GB diffusion of Ag in the Σ5 (310)[001] symmetric tilt GB of fcc Rh by RPBE (remark: the same calculation in r2SCAN missed its lab check; may depend on the cell's width) → migration activation energy Em of interstitial(cy) Ag parallel to [001] 0.98 eV, migration activation energy Em of interstitial(cy) Ag parallel to [1-30] 1.13 eV